Crystal, Space group, Case, Functional, Atomic volume [Å³ per atom]
cobalt monogermanide (CoGe), #164, -, MACE-MPA-0 (machine-learned potential), 14.5
MgZnCl4, #12, +0.8% (100) biaxial strain, MACE-MPA-0+D3(BJ) (machine-learned potential), 21.7
WTiS2Se2, P-6m2, -, GFN1-xTB (tight binding), 17.7
HfZrNb2N4, Pmm2, -1% biaxial strain in the (001) plane, PBEsol, 10.8
Au3AgSn4, #146, +1% (0001) biaxial strain, PET-OMAD-S (machine-learned potential), 21.2
TiTaSiGe, #47, +2% (001) biaxial strain, PET-OMat-S (machine-learned potential), 16.2
Ge2VSbTe5, #156, +1.6% (0001) biaxial strain, rev-vdW-DF2, 28.3
CoAg, #221, -, PBEsol, 13.8